Simulation summary

When gaseous Se(SH) (name: (sulfanyl)selenium) is calculated with binary-encounter-Bethe (BEB) theory on Hartree-Fock orbitals with an ωB97M-V threshold (remark: this method missed its lab check), the peak electron-impact total ionization cross section (TICS) is 8.15 Å².
We ran binary-encounter-Bethe (BEB) theory on G0W0 levels//ωB97X-D3(BJ) on gaseous AsFCl (name: chlorofluoroarsenic) (remark: this method missed its lab check) and found that its peak electron-impact total ionization cross section (TICS) is 7.98 Å².
We ran binary-encounter-Bethe (BEB) theory on Hartree-Fock orbitals with an ωB97M-V threshold on gaseous PH(SiH3) (name: hydrido(silyl)phosphorus) (remark: this method missed its lab check) and found that its peak electron-impact total ionization cross section (TICS) is 8.81 Å².
We ran binary-encounter-Bethe (BEB) theory on G0W0 levels//ωB97X-D3(BJ) on gaseous Sb(NMe2) (name: (dimethylamido)antimony) (remark: this method missed its lab check; a ground state's spin is unsure) and found that its peak electron-impact total ionization cross section (TICS) is 13.8 Å².
We ran binary-encounter-Bethe (BEB) theory on Hartree-Fock orbitals with an ωB97M-V threshold on gaseous InMe2Br (name: bromodimethylindium) (remark: this method missed its lab check) and found that its peak electron-impact total ionization cross section (TICS) is 14.0 Å².
When gaseous InCl2(Me-amd) (name: dichloro(N,N'-dimethylacetamidinato)indium) is calculated with binary-encounter-Bethe (BEB) theory on Hartree-Fock orbitals with an ωB97M-V threshold (remark: this method missed its lab check), the peak electron-impact total ionization cross section (TICS) is 22.9 Å².
When gaseous Si(OMe)3(OCH2CF3) (name: trimethoxy(2,2,2-trifluoroethoxy)silane) is calculated with binary-encounter-Bethe (BEB) theory on Hartree-Fock orbitals with an ωB97M-V threshold (remark: this method missed its lab check), the peak electron-impact total ionization cross section (TICS) is 22.0 Å².
When gaseous SiF2(NHtBu) (name: (tert-butylamido)difluorosilicon) is calculated with binary-encounter-Bethe (BEB) theory on G0W0 levels//ωB97X-D3(BJ) (remark: this method missed its lab check), the peak electron-impact total ionization cross section (TICS) is 18.3 Å².
We ran binary-encounter-Bethe (BEB) theory on G0W0 levels//ωB97X-D3(BJ) on gaseous GeCl3(NEtMe) (name: trichloro(ethylmethylamino)germane) (remark: this method missed its lab check) and found that its peak electron-impact total ionization cross section (TICS) is 24.0 Å².
We ran binary-encounter-Bethe (BEB) theory on Hartree-Fock orbitals with an ωB97M-V threshold on gaseous GeCl3(OiPr) (name: trichloro(isopropoxy)germane) (remark: this method missed its lab check) and found that its peak electron-impact total ionization cross section (TICS) is 20.2 Å².
We ran binary-encounter-Bethe (BEB) theory on G0W0 levels//ωB97X-D3(BJ) on gaseous GeCl (name: chlorogermylidyne radical) (remark: this method missed its lab check) and found that its peak electron-impact total ionization cross section (TICS) is 7.74 Å².
We ran binary-encounter-Bethe (BEB) theory on G0W0 levels//ωB97X-D3(BJ) on gaseous n-C4H10 (name: butane) (remark: this method missed its lab check) and found that its peak electron-impact total ionization cross section (TICS) is 12.1 Å².